Compound & System & Functional & Remark & Stable charge across the gap of In0.5Ga0.5As [e] \\
\hline
Zn on Ga's site with added H near the interface of Al2O3 on cation-terminated In0.5Ga0.5As(001) & 3.4 Å into the In0.5Ga0.5As from interface 1, the upper cation-terminated (001) face of In0.5Ga0.5As against Al2O3 & r²SCAN & one site in one model; shallow levels aren't counted & 0.00 \\